Computed values

Formula; System; Method; Remark; net intrinsic atomic orbital charge of the outer-sphere water molecules [e]
[AsO2(C2H3O2)(OH)]⁻ anion in water; "tetrahedral, singlet, ligand bound by 1 carboxyl O; ligand, in any protonation state: acetate"; ωB97M-V/SMD//B3LYP-D4 with 12 explicit outer waters; a species may have a lower form; -0.31
aqueous [Ni(C4H3O6)(H2O)3]⁻; "octahedral, triplet, ligand bound by 1 alcohol O and 2 carboxyl O, protonated at alcohol O; ligand, in any protonation state: L-tartrate"; ωB97M-V/SMD//B3LYP-D4 with 12 explicit outer waters; -; -0.20
aqueous-phase [Y(SO4)(H2O)7]+; "square antiprismatic, singlet, ligand bound by 1 sulfuryl O; ligand, in any protonation state: sulfate"; ωB97M-V/SMD//B3LYP-D4 with 12 explicit outer waters; -; 0.33
neutral complex [Zr(H3SiO4)(OH)3(H2O)2] in water; "octahedral, singlet, ligand bound by 1 O, protonated at O ×3; ligand, in any protonation state: silicate"; ωB97M-V/SMD//B3LYP-D4 with 12 explicit outer waters; -; 0.17